Calculated properties

Crystal, Case, Functional, Remark, "Q − Q_self for the vacancy hop, with Zr as the self-diffusing atom (barrier difference less binding) [eV]"
Na substituting for Zr in amorphous Ni50Zr50, averaged over the different sites, PBEsol on r2SCAN geometries, the same calculation in r2SCAN missed its lab check; a learned potential made the glass; only 1 site gave a value; sites were chosen for an easy hop of the host's atom, -0.21